Calculated properties

Pd5B2 [C2/c], (110) surface / r2SCAN / workfunction 4.6 eV